Simulation summary

Crystal & Case & Functional & Remark & C 1s core ionization energy (relative to the vacuum level of the surface with no adsorbate, calibrated using one experimental peak) [eV] \\
\hline
hydroxylated monoclinic HfO2(-111), with 2.3 terminal OH and 2.3 bridging OH per nm² & C atom (bonded to 3 H and N; one of 2 alike) of intact adsorbed SiMe3(NMe2), coverage 0.76 per nm² & r²SCAN ΔSCF on r²SCAN+rVV10 geometries & its lab check passed, but had no case like this & 290.48 \\